Simulation summary

Rb2Te3Zr [P21/c] was studied in DFT-r2SCAN, where its net magnetic moment μ equals 0.00 μ_B/atom.
Within DFT-r2SCAN, MgO6Sr2U [P21/c] is found to have a net magnetic moment μ of 0.00 μ_B/atom.
AsIn3Te2 [Immm] was studied in DFT-r2SCAN, where its net magnetic moment μ equals 0.00 μ_B/atom.
N32SiZr31 [Pm-3m] was studied in DFT-r2SCAN, where its net magnetic moment μ equals 0.00 μ_B/atom.
HfNi3Si2 [C2/m] was studied in DFT-r2SCAN, where its net magnetic moment μ equals 0.00 μ_B/atom.
Al5Pt3Y2 [Ibam] was studied in DFT-r2SCAN, where its net magnetic moment μ equals 0.00 μ_B/atom.
Zr3In2Al [P4/mmm] was studied in r2SCAN+rVV10, where its net magnetic moment μ equals 0.00 μ_B/atom.
Within DFT-r2SCAN, IrCuAl2 [Cmme] is found to have a net magnetic moment μ of 0.00 μ_B/atom.
Within r2SCAN+rVV10, InS [I4/mmm] is found to have a net magnetic moment μ of 0.00 μ_B/atom.
HfCoAs [P4/nmm] was studied in DFT-r2SCAN, where its net magnetic moment μ equals 0.00 μ_B/atom.
Within DFT-r2SCAN, CuGeTb [P63mc] (remark: 4f moments left out) is found to have a net magnetic moment μ of 0.00 μ_B/atom.
FeNb4P [I422] was studied in DFT-r2SCAN, where its net magnetic moment μ equals 0.00 μ_B/atom.
Within DFT-r2SCAN, Ir3O8Ru [Immm] is found to have a net magnetic moment μ of 0.04 μ_B/atom.
HgS2Sr [C2/m] was studied in HSEsol, where its net magnetic moment μ equals 0.00 μ_B/atom.
GaIn3P4 [P-43m] was studied in DFT-HSE06, where its net magnetic moment μ equals 0.00 μ_B/atom.
C3Ti2V [Pnma] was studied in DFT-r2SCAN, where its net magnetic moment μ equals 0.00 μ_B/atom.
K2P3 [Fmmm] was studied in HSE06+D3, where its net magnetic moment μ equals 0.00 μ_B/atom.
MoO4Zr [I41/amd] was studied in HSEsol, where its net magnetic moment μ equals 0.00 μ_B/atom.
double perovskite Ba2MoNiO6 was studied in r2SCAN+U, where its net magnetic moment μ equals 0.00 μ_B/atom.
Within DFT-r2SCAN, Ti4N3 [Cmmm] is found to have a net magnetic moment μ of 0.00 μ_B/atom.
CsCu3Lu2Se5 [Cmcm] was studied in DFT-r2SCAN, where its net magnetic moment μ equals 0.00 μ_B/atom.
K4UO5 [I4/m] was studied in DFT-HSE06, where its net magnetic moment μ equals 0.00 μ_B/atom.
Bi3InO6 [R-3] was studied in DFT-HSE06, where its net magnetic moment μ equals 0.00 μ_B/atom.
Within r2SCAN+rVV10, Y3SbTe2 [I4/mmm] is found to have a net magnetic moment μ of 0.00 μ_B/atom.
Ba3In2O6 [I4/mmm] was studied in DFT-HSE06, where its net magnetic moment μ equals 0.00 μ_B/atom.
Within DFT-r2SCAN, Au4Na2Zn3 [Cmcm] is found to have a net magnetic moment μ of 0.00 μ_B/atom.
YBO3 [Cmcm] was studied in r2SCAN+rVV10, where its net magnetic moment μ equals 0.00 μ_B/atom.
Within r2SCAN+rVV10, Li2PRbSe4 [I-42m] is found to have a net magnetic moment μ of 0.00 μ_B/atom.
ScTa2S6 [C2/m] was studied in r2SCAN+rVV10, where its net magnetic moment μ equals 0.00 μ_B/atom.
Within DFT-PBEsol, CuGeP3Si [Cm] is found to have a net magnetic moment μ of 0.00 μ_B/atom.
Within DFT-r2SCAN, Mg2PtY [Cmcm] is found to have a net magnetic moment μ of 0.00 μ_B/atom.
SbTe2 [P-3m1] was studied in r2SCAN+rVV10, where its net magnetic moment μ equals 0.00 μ_B/atom.